crystal & theory & remark & log10 of the high-pressure rate constant in s⁻¹ (200 °C) & log10 of the high-pressure rate constant in s⁻¹ (300 °C) & log10 of the high-pressure rate constant in s⁻¹ (400 °C) \\
\hline
the gas-phase reaction ZnMe(OEt) → ZnHMe + MeCHO & transition-state theory on r2SCAN-D4//PBE0-D3(BJ) & not checked against measurements & -1.4 & 1.2 & 3.1 \\
gas-phase reaction AlCl2(OiPr) → AlCl2(OH) + propene & transition-state theory on CCSD(T)//PBE0-D3(BJ) & not checked against measurements & -14.3 & -9.3 & -5.8 \\
gas-phase reaction Y(vinyl)3 → YH(vinyl)2 + C2H2 & transition-state theory on CCSD(T)//PBE0-D3(BJ) & not checked against measurements; the saddle lies below the separated products & -3.7 & -0.4 & 1.7 \\
gas-phase reaction AlEt2Cl → AlHEtCl + C2H4 & transition-state theory on ωB97M-V//PBE0-D3(BJ) & not checked against measurements & -3.0 & -0.2 & 1.8 \\
gas-phase reaction Si(OMe)4 → SiH(OMe)3 + HCHO & transition-state theory on ωB97M(2)//PBE0-D3(BJ) & not checked against measurements & -23.1 & -16.8 & -12.2 \\
the gas-phase reaction InH2(NEtMe) → InH + HNEtMe & transition-state theory on ωB97M-V//PBE0-D3(BJ) & not checked against measurements & -9.3 & -5.4 & -2.6 \\
gas-phase reaction Si(OiPr)4 → Si(OH)(OiPr)3 + propene & transition-state theory on ωB97M-V//PBE0-D3(BJ) & not checked against measurements & -13.4 & -8.5 & -5.1 \\
the gas-phase reaction PH2(iBu) → PH3 + Me2C=CH2 & transition-state theory on PBE0-D3(BJ) & not checked against measurements & -17.3 & -11.9 & -8.1 \\
gas-phase reaction Ga(NEt2) → GaH + EtN=CHMe & transition-state theory on r2SCAN-D4//PBE0-D3(BJ) & not checked against measurements; the saddle lies below the separated products & 0.1 & 2.8 & 4.5 \\
gas-phase reaction GeMe3(NHiPr) → GeMe3(NH2) + propene & transition-state theory on ωB97M(2)//PBE0-D3(BJ) & not checked against measurements & -17.0 & -11.7 & -8.0 \\
the gas-phase reaction SbH2(iBu) → SbH3 + Me2C=CH2 & transition-state theory on r2SCAN-D4//PBE0-D3(BJ) & not checked against measurements & -10.4 & -6.2 & -3.2 \\
gas-phase reaction Hf(OMe)3(OiPr) → Hf(OH)(OMe)3 + propene & transition-state theory on ωB97M(2)//PBE0-D3(BJ) & not checked against measurements & -16.2 & -10.9 & -7.2 \\